We ran PET-MAD-S 1.6 (machine-learned potential) on tetragonal Sn₃GeC₂ (I4̄m2) (remark: doubtful: the cell and its end members may not have kept one structure) and found that its energy of mixing from Ge2C and Sn2C in the I-4m2 structure is 0.671 meV/atom.